DFT results

| Formula | System | Theory | Remark | Result |
|---|---|---|---|---|
| wurtzite ZnO doped with 41.7% Be on the cation sites | σ = 0, monodomain, single SQS configuration, Zn$_{28}$Be$_{20}$O$_{48}$ | HSE06 hybrid DFT | the same calculation in r2SCAN+rVV10 missed its lab check | piezoelectric strain constant d$_{33}$ 4.2 pm/V; piezoelectric strain constant d$_{31}$ -2.4 pm/V; piezoelectric strain constant d$_{15}$ -3.4 pm/V; effective d33,f of a film clamped by its substrate, along c 2.19 pm/V |
| Os on W(100) in pseudomorphic registry | 3 atomic layers | r2SCAN+rVV10 | the slab's magnetism may be an artefact | vacuum level relative to the Fermi level 4.47 eV; shortest bond from the contact layer to a substrate W atom 2.66 Å; net atomic charge from Bader analysis, per first-layer atom -0.55 e; magnitude of the Hirshfeld spin moment per top-layer atom 0.19 μ_B; d-band center (ε$_d$) of the topmost layer relative to E$_F$ -1.95 eV |
| non-crystalline ZrSiO$_4$ | reaction Si-O + H2O → Si-OH + H-O of one molecule with one Si-O bond, one scissile bond (1.64 Å, chosen for a low TS), attacked Si center bound to 4 O, leaving-group O to 1 Si and 2 Zr at 100° and 137° to the scissile bond | PBE0-D3(BJ) on r2SCAN+rVV10 geometries | barely checked against measurements; a learned potential made the glass; other bonds change too; probably about 0.2 eV too low, to judge by coupled cluster on molecules; the search is unsure in glasses with a metal; the highest of 2 saddles; includes the molecule's move from another atom, where it may react more easily; the attacked bond doesn't fully break | ΔE‡ relative to the molecule's lowest minimum beside the bond 1.22 eV |
| amorphous Al2O3 on ZnO(11-20) | Al atom (bonded to 4 O at 1.77 to 1.79 Å; 0.8 Å into the amorphous Al2O3 from the interface) in a stack | PBEsol ΔSCF on HSE06 geometries | atoms' shifts narrowly missed their lab check; one small model of the interface; the frozen core made Al's shifts 12% off in test molecules | Al 2p binding energy shift relative to the average inside the amorphous Al$_2$O$_3$ -0.11 eV; initial-state Al 2p core-level shift with respect to the average line position inside the a-Al$_2$O$_3$ -0.01 eV; final-state contribution to the Al 2p core-level shift relative to the mean line inside the amorphous Al$_2$O$_3$ -0.10 eV |
| gas-phase dissociation SiMe2(SiH3)⁻ → SiMe(SiH3)⁻ + CH3 | - | ωB97M-V//ωB97X-D3(BJ) | not checked against measurements | ΔE$_{diss}$(0 K) 2.98 eV |
| gas-phase EI fragmentation pathway Zr(O)H + e⁻ → ZrO + H⁺ + 2e⁻ | - | CCSD(T)//ωB97X-D3(BJ) | not checked against measurements; some of this molecule's thresholds have a large triples correction; a ground state's spin is unsure | thermochemical threshold at 0 K 16.29 eV |
| reaction chd* → cyclo[CH2CHCHCHCHCH]* + H* on Al-terminated Al3Ti(110) | chd: 1,3-cyclohexadiene | optB88-vdW//rev-vdW-DF2 | not checked against measurements | reaction energy for separately adsorbed reactants and products 0.13 eV |
| C49 ZrSi2(001) with a flat, clean surface | 1×1 surface unit cell | PBEsol + Boltzmann transport | the same calculation in r2SCAN missed its lab check on pure metals | 1 - p (0 for a specular surface) 0.278; direction-averaged (ρ − ρ$_{bulk}$)·d per surface of a thick film 17.79 μΩ cm nm; dρ/d(1/t) per surface in the thick-film limit, J ∥ [100] 23.19 μΩ cm nm; dρ/d(1/t) per surface in the thick-film limit, J ∥ [010] 12.42 μΩ cm nm; surface diffuseness 1 − p of the unrelaxed structure (0 = fully specular) 0.270; slope of film resistivity versus inverse thickness per surface, thick-film limit, if surface scattering were fully diffuse 64.01 μΩ cm nm |